trigonal Ga3PSb2 (P3m1), neutral vacancy on the Ga sublattice (V_Ga) (next to 4 Sb), 24 atoms per supercell, pure elements as reference; PBEsol; defect formation energy 1.7 eV